Calculated properties

reaction TiCpCl3* → TiCpCl2* + Cl* on Si-terminated C54-TiSi2(111) precovered with 7.3 CH3 per nm², 1.36 nm² cell | rev-vdW-DF2 (remark: this method missed its lab check on clean surfaces' barriers; the surface itself rearranges; the layer rearranges into a lower form than its reference; the barrier may be too high, as the path starts above the reactants' lowest state; counts from the reactant's rearranged layer; the top may be too high, as its layer is in a higher form than the reactant's; may include a further rebuilding of the surface) | activation barrier from the adsorbed reactant: 1.17 eV
AlH(CH3)* → Al(CH3)* + H* on Al/Cu-terminated η2-CuAl(001) (axes b < c < a) | r²SCAN+rVV10//rev-vdW-DF2 (remark: the same calculation in rev-vdW-DF2 missed its lab check) | activation barrier from the adsorbed reactant: 0.92 eV
the reaction TaBr5* → TaBr4* + Br* on Si-terminated TaSi2(10-12) precovered with 7.9 Cl per nm², 1.53 nm² cell | optB88-vdW//rev-vdW-DF2 (remark: the same calculation in rev-vdW-DF2 missed its lab check on clean surfaces' barriers; the surface itself rearranges; the layer rearranges into a lower form than its reference; counts from the reactant's rearranged layer; the top may be too high, as its layer is in a higher form than the reactant's; may include a further rebuilding of the surface) | activation barrier from the adsorbed reactant: 1.11 eV
(CH3)2NNH2* → N(CH3)2* + NH2* on the Mo(110) surface with 2.3 (EtCp) nm⁻² preadsorbed, 1.75 nm² cell | rev-vdW-DF2 (remark: this method missed its lab check on clean surfaces' barriers) | activation barrier from the adsorbed reactant: 0.39 eV
reaction Al(iPr-amd)* → Al* + iPr-amd* on Al-terminated NiAl(100), iPr-amd: N,N'-diisopropylacetamidinate | rev-vdW-DF2 (remark: this method missed its lab check) | activation barrier from the adsorbed reactant: 0.63 eV
reaction SiCH3* → CH3* + Si* on Ni-terminated δ-Ni2Si(100) (axes b < a < c) precovered with 2.9 PF3 per nm², 1.05 nm² cell | optB88-vdW//rev-vdW-DF2 (remark: the same calculation in rev-vdW-DF2 missed its lab check on clean surfaces' barriers) | activation barrier from the adsorbed reactant: 1.18 eV | reverse activation barrier from the separately adsorbed products: 0.77 eV | energy of the transition state less that on the clean surface, both relative to the gas: 0.29 eV
dissociation of adsorbed SiClI into adsorbed SiI and Cl on Ni/Si-terminated NiSi(010) (b < a < c setting) | RPBE//rev-vdW-DF2 | activation barrier from the adsorbed reactant: 0.61 eV
reaction Ru(EtCp)2* → Ru(EtCp)* + (EtCp)* on Al-terminated RuAl(100) precovered with 1.2 (EtCp) per nm², 1.61 nm² cell | RPBE//rev-vdW-DF2 (remark: the barrier may be too high, as the path starts above the reactants' lowest state; the layer rearranges into a higher form than its reference, and a lower one may exist; the search may have missed a lower arrangement of the layer; the saddle is mainly another motion than the bond's breaking; the reactant is unbound in this method, so this means little) | activation barrier from the adsorbed reactant: 2.80 eV
elementary step IrCl(CO)3* → IrCl(CO)2* + CO* on Ir(111) at an Al precoverage of 11.6 nm⁻², 1.03 nm² cell | optB88-vdW//rev-vdW-DF2 (remark: the same calculation in rev-vdW-DF2 missed its lab check on clean surfaces' barriers; the surface itself rearranges; an adsorbed state may be short-lived; it may split as it lands; the search may have missed a lower arrangement of the layer; the path may rise further; only an estimate, as no saddle converged; further bonds break past the saddle) | activation barrier from the adsorbed reactant: 2.05 eV
decomposition of surface-bound NbI5 to surface-bound NbI4 and I on Si-terminated NbSi2(10-12) bearing an I precoverage of 5.2 per nm², 1.53 nm² cell | RPBE//rev-vdW-DF2 (remark: it may split as it lands; only an estimate, as no saddle converged; the reactant is unbound in this method, so this means little; the top lies below the separated reactants or products) | activation barrier from the adsorbed reactant: -0.24 eV
splitting of surface-bound Co(CH2CHCH2)(CO)3 into surface-bound Co(CH2CHCH)(CO)3 and H on the Co/Si-terminated (100) face of CoSi already carrying 2.6 N(CH3)2 adsorbates per square nanometer, 1.56 nm² cell | RPBE//rev-vdW-DF2 (remark: an adsorbed state may be short-lived; the reactant is unbound in this method, so this means little) | activation barrier from the adsorbed reactant: 0.39 eV
NH2N(ads) → NH2(ads) + N(ads) on the Rh(100) surface | RPBE//rev-vdW-DF2 | activation barrier from the adsorbed reactant: 0.65 eV
the reaction AlH2Cl* → AlHCl* + H* on Al/Cu-terminated θ-CuAl2(101) | RPBE//rev-vdW-DF2 | activation barrier from the adsorbed reactant: 0.18 eV | energy of the transition state relative to the gas-phase reactant: -0.86 eV
CH3CH(CH3)OH(ads) → CH3C(CH3)OH(ads) + H(ads) on the Pt(111) surface | RPBE//rev-vdW-DF2 (remark: further bonds break past the saddle; the reactant is unbound in this method, so this means little) | activation barrier from the adsorbed reactant: 0.55 eV
reaction cyclo[C(C)CHCHCHCH]* → CHCHC(C)CHCH* on Si-terminated HfSi(210) (axes b < c < a) | optB88-vdW//rev-vdW-DF2 (remark: the same calculation in rev-vdW-DF2 missed its lab check) | activation barrier from the adsorbed reactant: 1.47 eV
SiCl3I(a) → SiCl3(a) + I(a) on CoSi2(110)-Co/Si | r²SCAN+rVV10//rev-vdW-DF2 (remark: the same calculation in rev-vdW-DF2 missed its lab check) | activation barrier from the adsorbed reactant: 0.45 eV | energy of the transition state relative to the gas-phase reactant: -0.36 eV
reaction Al(C2H5)F2* → AlF2* + C2H5* on Al-terminated D0₂₃-ZrAl3(110) | RPBE//rev-vdW-DF2 | activation barrier from the adsorbed reactant: 0.49 eV | energy of the transition state relative to the gas-phase reactant: -0.81 eV
*CH3CCH2 → *CH3CCH + *H on Ni2Al3(10-11) (Al-terminated) | RPBE//rev-vdW-DF2 | activation barrier from the adsorbed reactant: 0.57 eV
the reaction CH2CHCCH* → CHCHCCH* + H* on Mo/Si-terminated tetragonal MoSi2(110) | r²SCAN+rVV10//rev-vdW-DF2 (remark: the same calculation in rev-vdW-DF2 missed its lab check) | activation barrier from the adsorbed reactant: 0.69 eV | energy of the transition state relative to the gas-phase reactant: -2.95 eV
reaction Mo(N(CH3)2)4* → Mo(CH3NCH2)(N(CH3)2)3* + H* on Si-terminated Mo5Si3(110) | RPBE//rev-vdW-DF2 | activation barrier from the adsorbed reactant: 1.17 eV | energy of the transition state relative to the gas-phase reactant: 1.19 eV
the reaction TaF5* → TaF4* + F* on Al-terminated Al3Ta(110) precovered with 17.2 Al per nm², 1.4 nm² cell | r²SCAN+rVV10//rev-vdW-DF2 (remark: the same calculation in rev-vdW-DF2 missed its lab check on clean surfaces' barriers) | activation barrier from the adsorbed reactant: 0.32 eV | energy of the transition state relative to the gas-phase reactant: -0.79 eV | energy of the transition state less that on the clean surface, both relative to the gas: 1.64 eV
HCl* decomposition into Cl* + H* on aluminum/rhodium-terminated RhAl(110) with 8.9 oxygen atoms per nm² already adsorbed, 1.01 nm² cell | RPBE//rev-vdW-DF2 (remark: the surface itself rearranges; an adsorbed state may be short-lived; only a state on top of the layer, and a chemisorbed one may have been missed; the saddle has no imaginary mode on a rigid slab; may include a further rebuilding of the surface) | activation barrier from the adsorbed reactant: 0.13 eV
the reaction Si3H8* → SiH3SiHSiH3* + H* on Si-terminated NiSi2(111) precovered with 1.7 PF3 per nm², 1.15 nm² cell | rev-vdW-DF2 (remark: this method missed its lab check on clean surfaces' barriers) | activation barrier from the adsorbed reactant: 0.61 eV | energy of the transition state relative to the gas-phase reactant: -0.01 eV
reaction Hf(N(CH3)2)3(NH2)(Cp)* → Hf(N(CH3)2)3Cp(NH)* + H* on Hf/N-terminated HfN(100) | RPBE//rev-vdW-DF2 (remark: only an estimate, as no saddle converged) | activation barrier from the adsorbed reactant: 1.11 eV
reaction (CH3)2NNH2* → N(CH3)2* + NH2* on Ru(0001) precovered with 1.3 dmpd per nm², 1.59 nm² cell, dmpd: 2,4-dimethylpentadienyl | optB88-vdW//rev-vdW-DF2 (remark: the same calculation in rev-vdW-DF2 missed its lab check on clean surfaces' barriers) | activation barrier from the adsorbed reactant: 0.47 eV
reaction TiCpCl3* → Ti(cyclo[CCHCHCHCH])Cl3* + H* on Al-terminated γ-TiAl(110) precovered with 17.5 Al per nm², 1.37 nm² cell | rev-vdW-DF2 (remark: this method missed its lab check on clean surfaces' barriers; an adsorbed state may be short-lived; the barrier may be too low, as DFT didn't follow the whole path; the saddle is mainly another motion than the bond's breaking) | activation barrier from the adsorbed reactant: 1.20 eV
reaction Zr(CH3O)(MeCp)(CH3)* → Zr(CH3O)(MeCp)* + CH3* on Si-terminated ZrSi2(021) (axes c < a < b) | rev-vdW-DF2 (remark: this method missed its lab check; DFT didn't follow the whole path) | activation barrier from the adsorbed reactant: 0.30 eV
the reaction cyclo[CH2CH2CH2CH2CH2CH]* → cyclo[CH2CH2CH2CH2CHCH]* + H* on Si/Ti-terminated Ti5Si3(0001) | rev-vdW-DF2 (remark: this method missed its lab check; the program warned about an electronic state) | activation barrier from the adsorbed reactant: 0.96 eV
reaction MoCl5* → MoCl4* + Cl* on Si-terminated Mo3Si(110) precovered with 3.0 N(CH3)2 per nm², 1.35 nm² cell | r²SCAN+rVV10//rev-vdW-DF2 (remark: the same calculation in rev-vdW-DF2 missed its lab check on clean surfaces' barriers; the layer rearranges into a higher form than its reference, and a lower one may exist) | activation barrier from the adsorbed reactant: 0.26 eV | energy of the transition state relative to the gas-phase reactant: -3.20 eV | energy of the transition state less that on the clean surface, both relative to the gas: 0.35 eV
the reaction SiHCl3* → SiHCl2* + Cl* on Si-terminated MnP-type RhSi(011) (axes b < a < c) precovered with 12.6 Si per nm², 1.58 nm² cell | RPBE//rev-vdW-DF2 (remark: the search may have missed a lower arrangement of the layer; the saddle is mainly another motion than the bond's breaking; the reactant is unbound in this method, so this means little) | activation barrier from the adsorbed reactant: 0.76 eV
*Ti(CH3)Cl3 → *Ti(CH3)Cl2 + *Cl on Al3Ti(110) (Al-terminated) | rev-vdW-DF2 (remark: this method missed its lab check) | activation barrier from the adsorbed reactant: 0.56 eV | energy of the transition state relative to the gas-phase reactant: -1.69 eV
CHCCHCHC(ads) → CHCCH(ads) + CHC(ads) on ε-TaN(10-11) (N termination) | rev-vdW-DF2 (remark: this method missed its lab check; the barrier may be far too high, as the path may not begin at the reactant's lowest pose) | activation barrier from the adsorbed reactant: 1.01 eV